Calculated properties

Q: What does PBEsol at r²SCAN's lattice give for the N_Se-Hᵢ complex in ZnSe (charge 0, C3v symmetry, local vibrational mode: the highest of 4, mainly a stretch of N-H)?
A: The harmonic wavenumber (64-site cell, one k-point) is 3267 cm-1.

Q: What does r²SCAN+rVV10 give for the reaction C3H7Cl2Si* + H2 → C3H8Cl2Si + H* at a full inhibitor layer of trichloro(propyl)silane (bound by Si(nPr)Cl3 + H* → SiC3H7Cl2* + HCl; 2.7 per nm²) on amorphous Al2O3 with 7.2 OH per nm² (1.11 nm² cell) (remark: one patch of a glass that a learned potential made; other bonds change too; the slab has a lower form)?
A: The length of the new H-O bond in the product is 0.96 Å.